compound; case; method; remark; sum of the infrared intensities of their stretching vibrations before the step, for light polarized along the surface normal [km/mol]
otherwise H-covered Si(110); cell's unreacted Si-H bonds (8, held in place) around the step AsH3(g) → AsH2* + H* (at two bonded surface atoms (bare Si and bare Si)), 1.3 nm² cell; PBEsol Born charges; "not checked against measurements; rough, from few k-points"; 58